Calculated properties

gas-phase ion-pair formation e⁻ + Me2SO → CH3SO⁻ + CH3⁺ + e⁻, parent molecule: dimethyl sulfoxide
functional: ωB97M-V//ωB97X-D3(BJ)
remark: not checked against measurements
0 K thermochemical threshold energy: 10.99 eV